## V20PdSi4C7 (space group Cmm2, no. 35)
DFT-r2SCAN results
magnetic moment: 0.00 μB/atom

## Zn8RuTa7O28 (space group P1, no. 1)
DFT-r2SCAN results
remark: the magnetic order is undecided
magnetic moment: 0.07 μB/atom

## KAu2Cd4 (space group I4/mmm, no. 139)
DFT-r2SCAN results
magnetic moment: 0.00 μB/atom

## Ni2MnTe3 (space group P21/m, no. 11)
r²SCAN+rVV10 results
remark: the magnetic order is undecided
magnetic moment: 0.42 μB/atom

## SrCdGeS4 (space group Ama2, no. 40)
DFT-r2SCAN results
magnetic moment: 0.00 μB/atom

## BiAsS3 (space group Pnma, no. 62)
r²SCAN+D4 results
magnetic moment: 0.00 μB/atom

## ZnInON (space group Pca21)
r²SCAN+rVV10 results
magnetic moment: 0.00 μB/atom

## YGa (space group Cmcm, no. 63)
r²SCAN+rVV10 results
magnetic moment: 0.13 μB/atom

## TiZn2Ga (space group P4/mmm)
DFT-r2SCAN results
magnetic moment: 0.00 μB/atom

## HfSiSe (space group P4/nmm, no. 129)
r²SCAN+rVV10 results
magnetic moment: 0.00 μB/atom

## Sc5Sb3S (space group P63/mcm, no. 193)
DFT-r2SCAN results
magnetic moment: 0.00 μB/atom

## Hf7RuPd16Sn8 (space group Fm-3m, no. 225)
DFT-r2SCAN results
magnetic moment: 0.06 μB/atom